{"compound": "Si2H6 adsorbed on Mo(110) precovered with 4.5 N(CH3)2 per nm²", "system": "1.12 nm² cell", "method": "r2SCAN+rVV10//rev-vdW-DF2", "remark": "the same calculation in rev-vdW-DF2 missed its lab check on clean surfaces; it may split as it lands", "adsorption energy (negative values indicate binding) [eV]": -0.34}
{"compound": "borophosphosilicate glass with three B and two P to 14 Si (modelled as Si28B6P4O75)", "system": "reaction P-O + H2O → P-OH + H-O of one molecule with one P-O bond, at one 1.57 Å bond picked as typical, with the attacked P bonded to 4 O, and the leaving O to 1 P and 1 Si at an angle of 127° to the bond", "method": "transition-state theory on r2SCAN+rVV10", "remark": "not checked against measurements; the glass is a bond-switching model; other bonds change too; may be several orders of magnitude too high; the highest of 3 saddles; the H passes by way of another atom; includes the molecule's move from another atom, where it may react more easily; rough, as the saddle's unstable mode wasn't resolved; a higher saddle may lie on the way; no tunnelling or back reaction", "log10(k/s⁻¹) at 25 °C, with the molecule already next to the bond": -14.1}
{"compound": "beta-Si3N4", "space_group": "P63/m", "system": "Au on Si's site, net spin 1 μB at charge 0 and 0 μB at charge -1", "method": "DFT (r2SCAN)", "remark": "the spin is unsure; such values missed their lab check", "free-to-bound emission linewidth at 0 K (electron capture in charge state 0) [eV]": 0.46}
{"compound": "lone F atom on a substrate-free monolayer of hexagonal BN with one vacant B site", "system": "at its landing site", "method": "r2SCAN+rVV10", "size of the largest atomic moment that opposes the main one (in its PAW sphere) [μB]": 0.61, "size of the largest atomic moment (in its PAW sphere) [μB]": 0.61}
{"compound": "OH-terminated α-cristobalite SiO2(101) (4.9 single silanols/nm²)", "system": "etch step F2(g) → F (near the surface, with no covalent bond to it) + F (on the site's own Si), with none of the surface's bonds parted, where F isn't free, but shares its unpaired electron with O, 2.1 Å away (the first reaction of F2 near the Si-O back bond of (*O)3SiF), cell area 1.63 nm²", "method": "RPBE//r2SCAN+rVV10", "remark": "r2SCAN+rVV10 missed its lab check on barriers; a lower path may exist; a spin crossing wasn't calculated; another bond may react more easily", "ΔE‡ relative to the adsorbed state [eV]": 1.22, "energy of the transition state relative to the isolated reactants [eV]": 1.29, "overall activation energy, taken as the largest climb from any state to a later one [eV]": 1.29}
{"compound": "alpha-quartz GeO2", "space_group": "P3121", "system": "vacancy of Ge, charge -1, spin 1/2, about C1 symmetry, nucleus: O with 1 O at 1.45 Å and 1 Ge at 1.81 Å, part of the defect, 2.9 Å from the atom with the most spin", "method": "hybrid DFT (HSE06)", "remark": "this charge is never the stable one", "¹⁷O isotropic hyperfine coupling constant [MHz]": -2.73, "¹⁷O anisotropic HFCC A_aniso (A∥ = A_iso + 2A_aniso) [MHz]": -1.36, "¹⁷O quadrupolar coupling constant C_Q [MHz]": -18.3, "η_EFG": 0.64, "spin density integrated over the atom's Voronoi cell [electrons]": 0.006, "l = 1 component of the spin population in the atom's PAW sphere [electrons]": 0.005}
{"compound": "In2Au2Sr", "space_group": "Pnma", "system": "structure optimized with r2SCAN, axes chosen so that c > a > b", "method": "LAK", "product of bulk resistivity and electron mean free path for current along a, with constant mean free path [×10⁻¹⁶ Ω m²]": 24.2, "resistivity–mean free path product for transport along b, constant-λ approximation [×10⁻¹⁶ Ω m²]": 14.7, "ρ₀λ product along c (constant mean free path approximation) [×10⁻¹⁶ Ω m²]": 28.7, "resistivity scaling figure of merit ρλ (constant-λ approximation, from orientation-averaged σ) [×10⁻¹⁶ Ω m²]": 20.8}
{"compound": "reaction Ta(N(CH3)2)5(NH3)* → Ta(N(CH3)2)5* + NH3* on N-terminated ε-TaN(10-11)", "method": "RPBE//rev-vdW-DF2", "remark": "the top lies below the separated reactants or products", "activation energy (E_a) relative to the adsorbed reactant state [eV]": -0.04}
{"compound": "non-crystalline In–Ga–Zn oxide with [In]:[Ga]:[Zn] = 4:2:3", "system": "O atom (neighbours Ga at 1.80 Å (which has 4 O), Zn at 2.08 Å (4 O), In at 2.12 Å (5 O)), sample 6, generated by quenching, no defect introduced", "method": "HSE06 ΔSCF on r2SCAN geometries", "remark": "not checked against measurements; a learned potential made the glass", "O 1s core-level binding energy shift relative to the O average in the defect-free film [eV]": 0.24}
{"compound": "Pb-atom interstitial in amorphous SiCN:H film material with hydrogen concentration of 39 at.%", "system": "q = 0, cell-to-cell mean", "method": "DD-PBE0 on r2SCAN geometries", "remark": "not checked against measurements; the glass is a bond-switching model; a lower path may be missing; charge or spin leaves the guest in some cells; an electronic state is unsure", "migration barrier over 10 Å from the lowest-energy site [eV]": 3.11}
{"compound": "rutile TiO2 with 1 Al for Ti and 1 Ta for Ti in 8 formula units", "system": "lowest arrangement found, (110) film clamped to the lattice of SnO2, space group P1, the ideal rutile cell's axes a ≤ b", "method": "DFT (PBEsol)", "remark": "not checked against measurements; functionals give different space groups; for one orientation of the dopants", "cell length a [angstrom]": 4.609, "unit-cell edge length b [angstrom]": 4.609, "c-axis lattice constant [angstrom]": 3.211, "V_f.u. [Å³]": 34.01, "maximum lattice angle deviation from 90° [°]": 4.3}
{"compound": "amorphous Ta2O5 with 4.7×10¹⁴ OH/cm²", "system": "reaction O-H* + Hf(MeCp)2Me2 → O-Hf(MeCp)Me2* + MeCpH (Hf(MeCp)2Me2 = dimethylbis(methylcyclopentadienyl)hafnium), 1.27 nm² surface unit cell, gas-phase pressure of 10 Pa", "method": "transition-state theory on rev-vdW-DF2//r2SCAN+rVV10", "remark": "this method missed its lab check on sticking probabilities; one patch of a glass that a learned potential made; the slab has a lower form; with estimated vibrations", "log10 of the surface reaction rate constant relative to the adsorbed state, k in s⁻¹, T = 250 °C": 1.1}
{"compound": "non-crystalline In–Ga–Zn oxide with [In]:[Ga]:[Zn] = 4:1:1", "system": "In atom (bonded to 6 O; 3.96 Å from the defect) at an O vacancy (charge 0; the missing O was bonded to 3 In and 1 Zn; nearest metals In at 1.9 Å, In at 2.0 Å, In at 2.4 Å, Zn at 2.7 Å and Ga at 3.6 Å)", "method": "DFT (r2SCAN)", "remark": "such values missed their lab check, which had only other elements; a learned potential made the glass; it may ionize in a larger cell", "¹¹⁵In quadrupolar coupling constant C_Q [MHz]": -201, "quadrupolar asymmetry": 0.17}
{"compound": "bixbyite In2O3", "space_group": "Ia-3", "system": "Ga on In's site, S6-symmetric In site, neutral", "method": "DFT (r2SCAN)", "off-centre shift of gallium relative to the lattice site [angstrom]": 0.00}
{"compound": "Ru3 cluster on Ir(111)", "system": "most stable cluster geometry obtained, surface reaction not included", "method": "RPBE", "remark": "the same calculation in r2SCAN+rVV10 missed its lab check; its magnetic state differs between methods", "per-atom dissociation energy of the supported cluster into isolated adatoms [eV]": 0.47, "E_detach (one atom to an isolated adatom) [eV]": 0.85, "energy per atom above the bulk-metal reference [eV]": 1.20, "average energy per atom needed to remove all atoms of the cluster from the surface to vacuum as free atoms [eV]": 4.78}
{"compound": "hydroxylated (10-10)-oriented wurtzite ZnO surface with 3.0 × 10¹⁴ terminal OH, 3.0 × 10¹⁴ bridging OH and 3.0 × 10¹⁴ H2O per cm²", "system": "band of the O-H stretch of hydrogen-bonded OH bonded to three Zn (4 modes per cell), simulation cell of 1.3 nm²", "method": "rev-vdW-DF2", "mean bond distance of the stretching bonds [angstrom]": 1.011}
{"compound": "neutral gas-phase Ni atom", "system": "spin-polarized, lowest-energy state found", "method": "scalar-relativistic r2SCAN", "remark": "depends on how its open shell is filled", "highest occupied orbital energy [eV]": -5.01}
{"compound": "ZnGaInO4", "space_group": "P2/m", "system": "rhenium incorporated on the gallium sublattice, cation-ordered structure, total magnetic moment 2 μB for q = +2 and 3 μB for q = +1", "method": "HSE06 + one-dimensional multiphonon theory", "remark": "from an extrapolated curve; other routes probably dominate; such values missed their lab check badly, and real capture can be far faster", "direct MPE electron capture cross section at 300 K (initial charge +2) [cm²]": 4.1e-17, "direct MPE electron capture cross section at 150 K (initial charge +2) [cm²]": 1.1e-19, "direct MPE electron capture cross section at 450 K (initial charge +2) [cm²]": 4.1e-16, "direct multiphonon electron capture coefficient at 300 K for the defect in charge state +2 [cm³/s]": 9.6e-10, "E_a of the electron capture cross section around 300 K, defect initially in charge state +2 [eV]": 0.18}
{"compound": "the reaction RuO3* → RuO2* + O* on Ru/Si-terminated CsCl-type RuSi(110)", "method": "r2SCAN+rVV10//rev-vdW-DF2", "remark": "the same calculation in rev-vdW-DF2 missed its lab check; the surface itself rearranges; only an estimate, as no saddle converged; a reactant or product has no intact minimum", "transition-state energy referenced to the vapour-phase reactant [eV]": -4.75}
{"compound": "otherwise H-covered Si(001)-2×1", "system": "reaction H2S(g) → SH* + H* (dissociative adsorption) at the two atoms of one dimer (bare Si and bare Si), 2.36 nm² cell", "method": "HSE06-D3(BJ)//r2SCAN+rVV10 with a CCSD(T) cluster correction", "remark": "not checked against measurements", "pre-reaction adsorption energy, negative when bound [eV]": -0.65, "energy of the product relative to the separated reactants [eV]": -2.71}
{"compound": "non-crystalline In–Ga–Zn oxide with [In]:[Ga]:[Zn] = 2:2:1", "system": "O atom (bonded to 1 In, 2 Ga and 1 Zn at 1.87 to 2.39 Å), sample 6, generated by quenching, no defect introduced", "method": "HSE06 on r2SCAN geometries", "remark": "such values missed their lab check; a learned potential made the glass", "¹⁷O quadrupolar coupling constant C_Q [MHz]": 3.90}
{"compound": "second transition state in the aqueous cleavage of the Si-O bond of SiF3-OSi(OH)3 (a cluster model of SiO2) by HO2⁻ (keeping its O-O bond)", "system": "3 further explicit waters, etchant at 1 mol/L, associative path; at this point: H transfer", "method": "ωB97M-V/SMD//B3LYP-D4", "Wiberg bond index (WBI) for the Si-O bond to the departing group": 0.74, "IAO partial charge of the central Si [e]": 2.03, "IAO charge on the leaving O [e]": -1.03}
{"compound": "gas-phase dissociative ionization e⁻ + MoCl3(NCMe)2 → MoCl2(NCMe)2 + Cl⁺ + 2 e⁻", "system": "NCMe: acetonitrile", "method": "ωB97M-V//ωB97X-D3(BJ)", "remark": "not checked against measurements", "minimum energy thermochemically required for the reaction at 0 K [eV]": 16.40}
{"compound": "the gas-phase ion-pair formation e⁻ + HfF4(NHMe2) → HfF4⁻ + HNMe2⁺ + e⁻", "method": "B2GP-PLYP-D3(BJ)//ωB97X-D3(BJ)", "remark": "not checked against measurements", "minimum energy thermochemically required for the reaction at 0 K [eV]": 9.05}
{"compound": "Mo3Al", "space_group": "Pm-3n", "system": "free-standing 0.48 nm diameter [100] nanowire, 6 atoms per repeat, as Al2Mo4", "method": "RPBE on rescaled r2SCAN geometries", "electronic density of states at the Fermi energy, N(E_F) [states/(eV atom)]": 0.679}
{"compound": "HfO2 with the monoclinic P21/c structure, Ca acceptors on 3.12% of the cation sublattice, O-site vacancies (1.56%) providing charge compensation", "system": "in-plane cell vectors of the polar phase's (001) plane scaled by +3% biaxial strain, own orientation of lowest energy, one special quasi-random Hf31CaO63 cell", "method": "DFT (PBEsol)", "remark": "not checked against measurements", "energy difference from the polar Pca2_1 film, E − E_film(Pca2_1) [meV per formula unit]": -118.7}
{"compound": "hydroxylated monoclinic HfO2 (-111) facet with 2.3 terminal OH and 2.3 μ-OH groups per nm²", "system": "N atom (in C12H30HfN3; bonded to 2 C and Hf, and to Hf of the surface; one of 2 alike) of the adsorbed product of the step O-H* + Hf(NEt2)4 → O-Hf(NEt2)3* + HNEt2, surface coverage 0.76 nm⁻²", "method": "HSE06 ΔSCF on r2SCAN+rVV10 geometries", "remark": "not checked against measurements; the product may have lower forms", "core-level N 1s binding-energy shift (relative to N bonded to 2 C and Hf in gaseous Hf(NEt2)4) [eV]": 0.44}
{"compound": "reaction tmeda* → CH3N(CH3)CH2CHN(CH3)CH3* + H* on Ni/Si-terminated NiSi(010) (axes b < a < c)", "system": "tmeda: tetramethylethylenediamine", "method": "rev-vdW-DF2", "stretched C-H bond length in the TS geometry (bond breaking) [angstrom]": 1.74, "imaginary frequency of the transition state (magnitude, rigid slab) [cm⁻¹]": 498, "net atomic Bader charges summed over the adsorbate in the transition state [e]": -0.07, "ZPE(TS) − ZPE(reactant state) [eV]": -0.21}
{"compound": "dissociation of adsorbed MoO2Cl2 into adsorbed MoO2Cl and Cl on O-covered, Si-terminated tetragonal MoSi2(112) (12.1 O nm⁻²)", "system": "A = 1.24 nm²", "method": "harmonic transition-state theory on optB88-vdW//rev-vdW-DF2", "remark": "the same calculation in rev-vdW-DF2 missed its lab check on clean surfaces' barriers; the layer has a lower arrangement that the search missed; the saddle has no imaginary mode on a rigid slab; the surface itself rearranges; the layer rearranges into a higher form than its reference, and a lower one may exist; may include a further rebuilding of the surface; DFT didn't follow the whole path", "log10 of the unblocked reaction probability per gas-surface encounter at 300 °C (no blocking by the layer)": -17.2}
{"compound": "Ir(acac)3 adsorbed on Al/Ir-terminated IrAl(110)", "system": "acac: acetylacetonate", "method": "RPBE//rev-vdW-DF2", "remark": "the same calculation in rev-vdW-DF2 missed its lab check", "adsorption energy (negative values indicate binding) [eV]": 1.34, "formation energy w.r.t. Ir(s) + CH4(g) + H2O(g) + H2(g) [eV]": 21.55}
{"compound": "aqueous equilibrium [Cu(H2O)4]⁺ + SO4²⁻ ⇌ [Cu(SO4)(H2O)3]⁻ + H2O", "system": "ligand, in any protonation state: sulfate", "method": "LC-ωPBE-D3(BJ)/SMD//B3LYP-D4 with no outer waters", "remark": "the same calculation in ωB97M-V/SMD missed its lab check; the method's mean absolute error on like measurements is 8.8 log units", "log K for binding at 25 °C": 6.8}
{"compound": "one added water molecule (whole or as two hydroxyls) in amorphous In-Ga oxide (In:Ga = 1:1)", "system": "at a site beside a void where it rests at charge 0 as two hydroxyls, with O bonded to In at 2.15 Å, Ga at 2.19 Å, In at 2.34 Å, and O bonded to In at 2.21 Å, In at 2.29 Å, Fermi level at the conduction band minimum, against water vapour", "method": "DFT (r2SCAN)", "remark": "a learned potential made the glass; not checked against measurements, and a related check on crystals missed; without dispersion; one site in one model", "energy of formation for charge state 0 [eV]": -1.22}